Computed values

Calculations on TiSe3 (No. 11) with Boltzmann transport with scattering in proportion to the density of states (r2SCAN's bands fitted to HSE06's, with spin-orbit coupling) yield a thermoelectric power of the undoped compound at 600 K, with relaxation time inversely proportional to the density of states of 52 μV/K, a Seebeck coefficient α with DOS-proportional scattering at an n-type doping level of 10²¹ cm⁻³ and 600 K of -60 μV/K and a p-type Seebeck coefficient S (p = 10²¹ cm⁻³, T = 600 K, τ⁻¹ ∝ DOS) of 50 μV/K.

Calculations on RuAl2 (I4/mmm) with Boltzmann transport with scattering in proportion to the density of states (r2SCAN's bands fitted to HSE06's, with spin-orbit coupling) yield a thermoelectric power of the undoped compound at 600 K, with relaxation time inversely proportional to the density of states of 415 μV/K, a S (n-type, 10²⁰ cm⁻³, 600 K, τ ∝ 1/DOS) of -244 μV/K and a p-type Seebeck coefficient S (10²⁰ cm⁻³, 600 K, DOS-proportional scattering) of 87 μV/K.

Calculations on BiSb3Te6 (No. 166) (temperature: 600, bands: hse06) with Boltzmann transport with scattering in proportion to the density of states (r2SCAN's bands fitted to HSE06's, with spin-orbit coupling) yield a thermoelectric power of the undoped compound at 600 K, with relaxation time inversely proportional to the density of states of -105 μV/K.

With Boltzmann transport with scattering in proportion to the density of states (r2SCAN's bands fitted to HSE06's, with spin-orbit coupling), we obtain for MgPb4Se5 (No. 12) (temperature: 600, bands: hse06) a thermoelectric power of the undoped compound at 600 K, with relaxation time inversely proportional to the density of states of 129 μV/K.

Calculations on MgTe (No. 187) with Boltzmann transport with scattering in proportion to the density of states (r2SCAN's bands fitted to HSE06's, with spin-orbit coupling) yield a thermoelectric power of the undoped compound at 600 K, with relaxation time inversely proportional to the density of states of -41 μV/K, a S (n-type, 10²⁰ cm⁻³, 600 K, τ ∝ 1/DOS) of -43 μV/K and a p-type Seebeck coefficient S (10²⁰ cm⁻³, 600 K, DOS-proportional scattering) of -37 μV/K.

With scattering in proportion to the density of states in r2SCAN with spin-orbit coupling, we obtain for PbZnP8 (No. 129) (temperature: 600) a thermoelectric power of the undoped compound at 600 K, with relaxation time inversely proportional to the density of states of -175 μV/K.

With Boltzmann transport with scattering in proportion to the density of states (r2SCAN's bands fitted to HSE06's, with spin-orbit coupling), we obtain for WB4 (No. 194) (temperature: 600, bands: hse06) a thermoelectric power of the undoped compound at 600 K, with relaxation time inversely proportional to the density of states of -33 μV/K.